DFT results

According to r²SCAN with semicore states, an O atom (bonded to 2 In and 1 Ga at 1.90 to 2.12 Å) in InGaZnO4 in a low-density amorphous state at 5.24 g/cm³ (defect-free, melt-quenched sample 4) (remark: such values missed their lab check; a learned potential made the glass) has a quadrupole coupling C_Q of ¹⁷O of 3.60 MHz.